{"compound": "trigonal Br2 Cs1 K1", "space_group": "P-3m1", "method": "vdW-DF2", "remark": "doubtful: it includes the strain energy of another functional's geometry", "formation energy [eV per atom]": -2.16}
{"compound": "F1 H3 Tl4", "system": "2D slab", "method": "revPBE", "formation energy [eV per atom]": -0.14}
{"compound": "trigonal C1 Nb1 Ta1", "space_group": "P3m1", "method": "GGA-PBE", "formation energy [eV per atom]": -0.61}
{"compound": "monoclinic Ge2 Hf1 N8 Si3", "space_group": "Cm", "method": "DFT-LDA", "formation energy [eV per atom]": -1.13}
{"compound": "MgZnSn2O6", "space_group": "R3", "method": "DFT-LDA", "remark": "doubtful: it includes the strain energy of another functional's geometry", "formation energy [eV per atom]": -2.12}
{"compound": "trigonal Hf1 Mn8 Zr3", "space_group": "P3m1", "method": "GGA-PBEsol", "formation energy [eV per atom]": -0.25}
{"compound": "monoclinic Ge1 Ni1 Ru1 Si1", "space_group": "P21", "method": "AM05", "remark": "doubtful: it includes the strain energy of another functional's geometry", "formation energy [eV per atom]": -0.53}
{"compound": "monoclinic Pb1 Sn1", "space_group": "Cm", "method": "vdW-DF-C09", "formation energy [eV per atom]": 0.21}